DFT results

[r2SCANh] Sr2ZrTiO6 (I4/m), at 4 GPa: theoretical smallest direct gap = 3.984 eV
[PBE0@PBE] WSe2, sheet, on the lattice of WS2: electron affinity = 2.96 eV
[optB88-vdW] layered perovskite Sr2MoO4 (No. 139): lowest optical phonon at the zone centre (negative if imaginary) = 108.0 cm⁻¹
[DFT-PBEsol] Ge5Sn7 (Pmm2): density = 5.595 g/cm³, mean distance to the nearest neighbour = 2.648 Å, lattice constant a = 4.367 Å, lattice constant b = 4.374 Å, lattice constant c = 18.55 Å, mean distance from the Sn site to its 4 nearest neighbours = 2.710 Å
[DFT-r2SCAN] Ba3In2O3S3 (No. 44): lattice constant a = 4.210 Å, lattice constant b = 4.931 Å, lattice constant c = 24.95 Å, density = 5.038 g/cm³, mean distance to the nearest neighbour = 2.418 Å
[DFT-PBE] Ta3VSe10 (No. 38), at 1.5 GPa: theoretical smallest direct gap = 0.204 eV
[DFT-PBEsol] YSc2InN4 (P2/m) (remark: doubtful): static dielectric constant = 52.8
[DFT (LDA)] NbTi3C4 (No. 47), +2.4% biaxial strain in (001), no Poisson relaxation (remark: doubtful: the k-mesh, or the interpolation on it, may be too coarse): density of states within about 0.2 eV of the Fermi level = 0.261 states/eV per atom
[PET-OMAD-S (machine-learned potential)] CSi7 (No. 160): volume = 17.4 Å³/atom
[DFT-PBE] scheelite-type SrMoO4 (No. 88), ε_[001] = +2%, uniaxial: lattice constant a = 5.442 Å, lattice constant c = 12.44 Å, density = 4.463 g/cm³, mean distance to the nearest neighbour = 1.929 Å, shortest distance from Mo to its first shell of neighbours = 1.786 Å, longest distance from Mo to its first shell of neighbours = 1.786 Å; vs experimental value: unstrained SrMoO4 (scheelite, I41/a): density = 4.662 g/cm³; unstrained SrMoO4 (tetragonal, I41/a): a = 5.394, c = 12.02 Å
[EAM (force field)] TaMoCo6 (No. 187), (0001) biaxial strain, ε = -1.5%: energy relative to the unstrained cell = 6.454 meV/atom, mean in-plane stress, positive in tension = -5.912 GPa
[optB88-vdW] Ba4Y2ScAlSe10 (Cm): hole mass (harmonic mean over directions) = 0.493 m_e
[GFN1-xTB (tight binding)] SbB7N8 (No. 8), ε_[010] = +0.75%, uniaxial: energy relative to the unstrained cell = 1.234 meV/atom, uniaxial stress, positive in tension = 4.795 GPa
[PET-OMat-S (machine-learned potential)] Cd2SSe (No. 166), (0001) biaxial strain, ε = -1.6%: volume = 21.8 Å³/atom
[MACE-MPA-0 (machine-learned potential)] SnSiO4 (No. 173): volume = 19.8 Å³/atom
[DFT-PBE] ScMnNi4In2 (No. 166), (0001) biaxial strain, ε = +1.5%: strain normal to the (0001) plane = -0.887 %